Simulation summary

Calculations on an O atom (bonded to 2 In and 2 Zn; 3.82 Å from the defect) at interstitial H (charge -1; as H on metal; nearest metals Zn at 1.5 Å, Ga at 2.5 Å, Ga at 2.7 Å, In at 2.9 Å and Ga at 3.0 Å) in amorphous InGaZnO4 generated with a cooling rate of 3 K/ps with r²SCAN (remark: such values missed their lab check; a learned potential made the glass; usually not the lowest form at this charge; includes a lasting rearrangement of the glass) yield a nuclear quadrupole coupling constant C_Q of ¹⁷O of -1.69 MHz and a η (EFG) of 0.27.